Computed values

Q: What does DFT-r2SCAN give for the aluminum nitride AlN (temperature: 300)?
A: The lattice thermal conductivity in its best direction at 300 K by the Boltzmann equation in r2SCAN is 341.64 W/(m K), the mean lattice thermal conductivity with one isotope of each element at 300 K by the Boltzmann equation in r2SCAN is 330.93 W/(m K), the share of the heat-carrying phonons' scattering that is by four-phonon collisions at 300 K by the Boltzmann equation in r2SCAN is 2.1 %, the free path beyond which half of the heat is carried at 300 K by the Boltzmann equation in r2SCAN is 261.9 nm, the lattice thermal conductivity along a at 300 K by the Boltzmann equation in r2SCAN is 341.64 W/(m K) and the lattice thermal conductivity along b at 300 K by the Boltzmann equation in r2SCAN is 341.64 W/(m K).
In the lab, it shows a thermal conductivity of 180 W/(m K) (ceramic, sintered).

Task: estimate the DFT-r2SCAN result for ZrNiGa (P-62c) (temperature: 300) (remark: without scattering by electrons; metallic, and in good metals electrons carry most of the heat; the lattice part leaves out scattering by electrons, so may be too high).
Answer: lattice thermal conductivity in its best direction at 300 K by the Boltzmann equation in r2SCAN 5.56 W/(m K), mean lattice thermal conductivity with one isotope of each element at 300 K by the Boltzmann equation in r2SCAN 5.32 W/(m K), lattice thermal conductivity along a at 300 K by the Boltzmann equation in r2SCAN 4.96 W/(m K), lattice thermal conductivity along b at 300 K by the Boltzmann equation in r2SCAN 4.96 W/(m K) and lattice thermal conductivity along c at 300 K by the Boltzmann equation in r2SCAN 5.56 W/(m K)